Q: What does r²SCAN shifted to the HSE06 gap give for cesium chromium oxide (Cs$_{2}$CrO$_{4}$) (Pnma)?
A: The photon energy at which the direct absorption coefficient reaches 1 μm⁻¹ is 4.68 eV, the calculated optical absorption onset relative to E$_{g}$ is 0.02 eV, the photon energy at which the direct absorption coefficient reaches 10 μm⁻¹ is 4.71 eV, the coefficient of direct absorption for 589 nm light is 0.00 per μm and the η$_{max}$ of an ideal 0.5 μm thick solar cell (direct transitions only) is 0.0 %.

Task: estimate the r²SCAN+U shifted to the HSE06 gap result for V$_{4}$O$_{5}$F$_{7}$ (P1).
Answer: photon energy at which the direct absorption coefficient reaches 1 μm⁻¹ 2.81 eV, calculated optical absorption onset relative to E$_{g}$ 0.04 eV, photon energy at which the direct absorption coefficient reaches 10 μm⁻¹ 3.14 eV, coefficient of direct absorption for 589 nm light 0.00 per μm and η$_{max}$ of an ideal 0.5 μm thick solar cell (direct transitions only) 6.7 %

Task: estimate the r²SCAN shifted to the HSE06 gap result for Gd4Ga2O9 (P21/c).
Answer: photon energy at which the direct absorption coefficient reaches 1 μm⁻¹ 5.33 eV, calculated optical absorption onset relative to E$_{g}$ 0.11 eV, photon energy at which the direct absorption coefficient reaches 10 μm⁻¹ 6.11 eV, coefficient of direct absorption for 589 nm light 0.00 per μm and η$_{max}$ of an ideal 0.5 μm thick solar cell (direct transitions only) 0.0 %

Q: What does r²SCAN+rVV10 shifted to the HSE06 gap give for C$_{6}$H$_{6}$N$_{2}$S (P2$_{1}$/c)?
A: The photon energy at which the direct absorption coefficient reaches 1 μm⁻¹ is 3.35 eV, the calculated optical absorption onset relative to E$_{g}$ is 0.03 eV, the photon energy at which the direct absorption coefficient reaches 10 μm⁻¹ is 3.83 eV, the coefficient of direct absorption for 589 nm light is 0.00 per μm and the η$_{max}$ of an ideal 0.5 μm thick solar cell (direct transitions only) is 1.9 %.